According to PBEsol on rescaled r2SCAN geometries, a neutral Ta-site vacancy (VTa) in Ta4N5 (I4/m) (Ta chemical potential set to that of the pure element) (remark: not checked against measurements) has a formation energy of 3.0 eV.